Simulation summary

orthorhombic Ir3NbTa2 in Imma / r²SCAN / R(450 nm) 56 % / R(550 nm) 51 % / R(633 nm) 52 % / R(650 nm) 53 %
Pr2Pd3Ge5 in Ibam / r²SCAN / R(450 nm) 50 % / R(550 nm) 52 % / R(633 nm) 54 % / R(650 nm) 55 %
AgSn3Se6 in R3 / r2SCAN+rVV10 / R(450 nm) 40 % / R(550 nm) 40 % / R(633 nm) 36 % / R(650 nm) 36 %
tetragonal Ca4In5Sc in P4/mmm / r²SCAN / R(450 nm) 55 % / R(550 nm) 58 % / R(633 nm) 60 % / R(650 nm) 59 %
tetragonal BaLaPtSr2 in P4/mmm / r²SCAN / R(450 nm) 44 % / R(550 nm) 53 % / R(633 nm) 51 % / R(650 nm) 52 %
monoclinic Ga2In2Mg7 in C2/m / r²SCAN / R(450 nm) 82 % / R(550 nm) 82 % / R(633 nm) 81 % / R(650 nm) 81 %
orthorhombic Pd5RuY6 in Cmmm / r²SCAN / R(450 nm) 42 % / R(550 nm) 48 % / R(633 nm) 54 % / R(650 nm) 55 %
monoclinic Al9Cu3Mg in C2/m / r²SCAN / R(450 nm) 82 % / R(550 nm) 81 % / R(633 nm) 80 % / R(650 nm) 80 %